Calculated properties

According to detailed balance with unit sticking on rev-vdW-DF2, NH3 on the mixed aluminum/scandium-terminated Al3Sc (111) surface (remark: this method missed its lab check on binding energies) has a desorption rate constant at 200 °C, log10(k/s⁻¹) of 5.0, a desorption rate constant at 300 °C, log10(k/s⁻¹) of 6.7 and a desorption rate constant at 400 °C, log10(k/s⁻¹) of 7.9.